Compound  Space group  Case  Functional  Remark  Result
SrCa2Al  P4/mmm  (110) surface, 5.3 Å film  DFT (PBEsol)  -  surface formation energy 0.54 J m-2
Fe2CoNi4(110) surface  I4/mmm  8.7 Å slab  MACE-MPA-0 (machine-learned potential)  -  surface formation energy 2.74 J m-2
WMo8  I4/mmm  -  HSE12s  -  density of states within about 0.4 eV of the Fermi energy 0.472 states/eV per atom
Mo3B2  P4/mbm  -  DFT (PBEsol)  -  density of states within about 0.4 eV of the Fermi energy 0.517 states/eV per atom
beta-Al2TiO5  Cmcm  Ru replacing Ti (RuTi), 1/6 substitution  DFT-LDA  -  total magnetic moment per cell 2 μ_B; highest spin moment of any atom 1.367 μ_B
LaY2Sc3O9  Cm  -  r2SCAN meta-GGA  -  lattice parameter a 13.68 Å; b-axis length 3.385 Å; length of lattice vector c 8.507 Å; density ρ 5.093 g cm⁻³; average nearest-neighbour interatomic distance 2.139 Å; conventional-cell β 99.53 °
CoCu7  P21/m  -  DFT (PBEsol)  -  magnetic moment per atom 0.17 μB/atom
L12 AuCu3(311) surface  -  4.5 Å slab  PET-OMAD-S (machine-learned potential)  -  surface formation energy 1.63 J m-2
Na2LaYSe4  P2/m  As replacing Se (AsSe) (next to 1 La, 3 Na and 2 Y), 1/16 substitution  r2SCAN meta-GGA  -  total magnetic moment per cell 1 μ_B; highest spin moment of any atom 0.531 μ_B
Ni2Al5(001) surface  C2/c  13.2 Å slab  HSE06 hybrid DFT  -  computed energy gap 0.00 eV
La5AgIn4(110) surface  P4/mmm  7.8 Å slab  DFT (PBEsol)  -  density of states within about 0.2 eV of the Fermi energy 1.252 states/eV per atom
BaIn3Bi2(001) surface  C2/m  7.9 Å slab  HSE06 hybrid DFT  -  E_vac − EF 2.92 eV
Ca2Pd4InSb3  P-4m2  neutral Sb-on-Ca antisite defect (SbCa), 30-atom supercell, elemental reference states  r2SCAN meta-GGA  -  E_form 2.91 eV
Sr2V2O7  P-1  -  r2SCAN meta-GGA  -  computed maximum gap around the Fermi energy 3.210 eV; computed E_LUMO − E_HOMO 3.210 eV
Li3As  P63/mmc  neutral interstitial Ar atom (Ar_i), supercell of 24 atoms, under arsenic-rich conditions  DFT (PBEsol)  -  E_form 2.22 eV
PtPdAl  Pnma  neutral Al vacancy, 24-atom cell  SCAN  -  density of states within about 0.4 eV of the Fermi energy 0.378 states/eV per atom
Ge15C  P1  neutral interstitial F atom (F_i), supercell of 32 atoms, under carbon-rich conditions  DFT-LDA  doubtful: it includes the strain energy of another functional's geometry  E_form -2.01 eV
Au2CuSn3(100) surface  C2/m  13.0 Å slab  DFT (PBEsol)  -  density of states within about 0.2 eV of the Fermi energy 0.387 states/eV per atom
CuHg2InSe4(010) surface  Cm  8.4 Å slab  r2SCAN meta-GGA  -  average nearest-neighbour interatomic distance 2.486 Å; extent of the slab's atomic coordinates along the surface normal 7.047 Å; smallest interatomic separation 2.333 Å
LaYBi  P4/nmm  -  HSE06 hybrid DFT  -  density of states within about 0.4 eV of the Fermi energy 0.662 states/eV per atom; Hill-averaged shear modulus GH 34.52 GPa; Hill Young's modulus EH 85.75 GPa; C11 89.23 GPa; C12 48.28 GPa; C13 24.50 GPa
FePdNi4  C2/m  (110) surface, 12.8 Å film  HSE06 hybrid DFT  doubtful: it includes the strain energy of another functional's geometry  surface formation energy 1.75 J m-2
MgSeO4(100) surface  I-4  13.5 Å slab  vdW-DF3-opt1  -  ionisation energy 8.62 eV
Hf3Ti4N7  R-3m  -  r2SCAN meta-GGA  -  density of states within about 0.4 eV of the Fermi energy 0.360 states/eV per atom
PbBiPO5  P-1  Ge substituting for P, 1 in 6  DFT-LDA  -  total magnetic moment per cell 1 μ_B; highest spin moment of any atom 0.222 μ_B
La2PbSnO6  R3  -  vdW-DF  -  cell volume per atom 17.6 Å^3/atom
TaWS3Te  Cm  2D form, number of layers: 2  r2SCAN+D3(BJ)  -  cleaving energy 0.50 J m-2
NaHSe  Ama2  neutral Na vacancy (VNa), 24-atom supercell, elemental reference states  PET-OMat-S (machine-learned potential)  -  E_form 2.62 eV
Y7LuAsP3Te4  Cm  near configuration  r2SCAN+SOC  -  density of states within about 0.4 eV of the Fermi energy 0.345 states/eV per atom
AuCuIn(110) surface  I4mm  9.6 Å slab  DFT (PBEsol)  -  surface formation energy 0.64 J m-2
ScAl4N5  I-4m2  Sr replacing Sc (SrSc), 1/5 substitution  r2SCAN meta-GGA  -  substitution energy E_sub 5.42 eV
HfAuZn4  P6/mmm  -  HSE06 hybrid DFT  doubtful: it includes the strain energy of another functional's geometry  enthalpy of formation -0.21 eV atom⁻¹
Cd3ZnS3Te  R3m  Cl replacing Te (ClTe), 1/4 substitution  DFT (PBEsol)  -  computed maximum gap around the Fermi energy 0.677 eV; computed E_LUMO − E_HOMO 0.000 eV